First-principles data

| Formula | Symmetry | Theory | Formation energy [eV/atom] |
|---|---|---|---|
| CuCaP4O12 | C2/c | r²SCAN+U | -2.4 |